Within ωB97M-V//ωB97X-D3(BJ), gaseous GeF4(py) (name: tetrafluoro(pyridine)germanium) (remark: not checked against measurements) is found to have a vertical ionization energy of 10.82 eV, an adiabatic ionization energy (the cation is in loosely held pieces) of 9.78 eV, a vertical electron affinity of 0.56 eV, an adiabatic electron affinity of 1.32 eV and an anion vertical detachment energy of 1.89 eV. One Ne atom in Si42C10O64 model of amorphous silicon oxycarbide containing 9 at.% carbon and no hydrogen was studied in r2SCAN on r2SCAN+rVV10 geometries (remark: not checked against measurements; the glass is a bond-switching model), where its solution energy at the lowest site (from the free gas, negative if bound, median over 5 cells) equals -0.06 eV.